Computed values

Formula & Space group & Theory & Lowest zone-center optical phonon frequency (negative if imaginary) [1/cm] \\
\hline
trigonal In₂Ga₅AlP₈ & P3m1 & GGA-PBEsol & 33.50 \\